PBEsol predicts that the (100) surface of Pd6CuZn2 (space group Fmmm) (6.0 Å film) has a vacuum work function of 5.09 eV. SevenNet-l3i5 (machine-learned potential) gives K<sub>2</sub>Na<sub>2</sub>Ag<sub>2</sub>SbBi (space group Pm) a formation energy from the elements of -0.34 eV/atom.